Computed values

With DFT (PBEsol), we obtain for LaAu$_{4}$ (I4/mmm) a cell length a of 6.585 Å, a lattice constant c of 4.832 Å, a D$_{calc}$ of 14.69 g/cm3 and an average nearest-neighbor distance of 2.744 Å.

With M05, we obtain for Rb$_{3}$Na$_{2}$I$_{5}$ (Immm) a computed electronic band gap of 5.39 eV.

With r²SCAN+D3(BJ)-ATM, we obtain for K$_{3}$Ta$_{2}$NbO$_{9}$ (P-3m1) an enthalpy of formation of -2.91 eV atom⁻¹.

Calculations on Rh$_{2}$CdAu$_{3}$Zn$_{6}$ (I4mm) with HSE06 hybrid DFT yield a volume per atom of 15.4 Å^3/atom.